PbSiSb2 [R3m]
functional: PBE
density of states within about 0.2 eV of the Fermi level: 0.412 states/eV per atom
mean Fermi velocity: 6.369 10⁵ m/s

IrAl [P3m1], -1% equibiaxial strain in (0001)
functional: PBE
density of states within about 0.2 eV of the Fermi level: 0.538 states/eV per atom
energy relative to the unstrained cell: 3.221 meV/atom
mean in-plane stress, positive in tension: -3.755 GPa

Ti2Si [R-3m]
functional: PBE
density of states within about 0.2 eV of the Fermi level: 0.534 states/eV per atom
shear modulus (Hill average): 33.34 GPa
Young's modulus (Hill average): 90.11 GPa
elastic constant C11: 113.7 GPa
elastic constant C12: 90.34 GPa
elastic constant C13: 88.40 GPa

CsCl-type LiAu [Pm-3m]
functional: LDA
density of states within about 0.2 eV of the Fermi level: 0.240 states/eV per atom

ordered Ta0.75Nb0.25C [Cmmm], +3% equibiaxial strain in (001)
functional: PBE
density of states within about 0.2 eV of the Fermi level: 0.342 states/eV per atom

TiMo3N4 [P-3m1], +2% equibiaxial strain in (0001)
functional: LDA
density of states within about 0.2 eV of the Fermi level: 0.426 states/eV per atom
energy relative to the unstrained cell: 15.87 meV/atom
mean in-plane stress, positive in tension: 13.34 GPa

Hg2AsCl [P3m1]
functional: PBE+D3(BJ)
density of states within about 0.2 eV of the Fermi level: 0.290 states/eV per atom
mean Fermi velocity: 6.479 10⁵ m/s

WMo2 [P-3m1], +1% biaxial strain in the (0001) plane
functional: optB88-vdW
density of states within about 0.2 eV of the Fermi level: 0.601 states/eV per atom
mean Fermi velocity: 7.220 10⁵ m/s
energy relative to the unstrained cell: 4.059 meV/atom
mean in-plane stress, positive in tension: 4.074 GPa

Li2Fe2PAs [P4mm], +2% biaxial strain in the (110) plane
functional: PBEsol
density of states within about 0.2 eV of the Fermi level: 0.570 states/eV per atom
energy relative to the unstrained cell: 5.579 meV/atom
mean in-plane stress, positive in tension: 3.231 GPa

MoP [P-6m2], under uniaxial strain of +1.2% in the [11-20] direction
functional: r2SCAN
density of states within about 0.2 eV of the Fermi level: 0.391 states/eV per atom
mean Fermi velocity: 6.133 10⁵ m/s

Ni4AgCuSb2 [Pm]
functional: AM05
density of states within about 0.2 eV of the Fermi level: 0.596 states/eV per atom

WPtS4 [P2/m]
functional: LDA
density of states within about 0.2 eV of the Fermi level: 0.471 states/eV per atom